DFT results

a free-standing (011) film of 8 cation layers cut from polar orthorhombic (Pca21) Hf0.5Zr0.5O2, polar axis c, Hf and Zr in alternate planes, 1×2 cell, with 1 × (F⁻ added on the positive face and O replaced by F on the negative face) per 75 Å² cell
functional: one-shot HSE06 on r2SCAN+rVV10 orbitals and geometries
remark: not checked against measurements; includes the effect of the field from its faces' net charge
slab excess energy over the bulk crystal and isolated HF and H2O at 0 K, divided by the combined area of both faces: 1.155 J m⁻²
relative energy ΔE with the bulk m-phase (P21/c) and isolated HF and H2O at 0 K as reference states: 404.0 meV per cation

slab model of the orthorhombic Pca21 HfO2 (001) surface (free-standing, 6 cation layers), c as polar axis, both surfaces F-substituted, each with 2 × (2 F for one O) per 26 Å², P+ and P− faces as cut
functional: one-shot HSE06 on r2SCAN+rVV10 orbitals and geometries
remark: not checked against measurements; the film left that phase as it relaxed, and what it became depends on the search
slab excess energy over the bulk crystal and isolated HF and H2O at 0 K, divided by the combined area of both faces: -1.532 J m⁻²
relative energy ΔE with the bulk m-phase (P21/c) and isolated HF and H2O at 0 K as reference states: -345.6 meV per cation

free-standing ZrO2 slab (parent phase: antipolar orthorhombic Pbca, orientation: (001), cation layers: 2), indices based on a 10.1 × 5.3 × 5.1 Å unit cell, bare surfaces
functional: r2SCAN on r2SCAN+rVV10 geometries
remark: not checked against measurements; the film left that phase as it relaxed, and what it became depends on the search
surface excess energy per unit area relative to the parent crystal, averaged over both sides: 1.336 J m⁻²
energy above the bulk monoclinic (P21/c) polymorph: 1144.8 meV per cation
absolute electrostatic potential energy difference between the vacuum regions on either side of the slab: 0.00 eV